First-principles data

germanium (space group Fd3̄m), ordered alloy with tin at a site fraction x = 1/8 on the germanium sublattice, neutral Ge7Sn cell of symmetry P-43m, in shear on (111) along [11-2], other stresses relaxed
functional: r2SCAN meta-GGA
minimum Ge–Ge distance at maximum stress among atoms that are neighbors in the unstrained crystal: 2.46 angstrom
longest Ge–Ge bond length at peak stress (bonds as defined in the unstrained crystal): 2.55 angstrom
d_min(Ge–Sn) at peak stress (neighbor pairs of the unstrained lattice): 2.6 angstrom
maximum Ge–Sn bond length at peak stress (bonds as defined in the unstrained crystal): 2.67 angstrom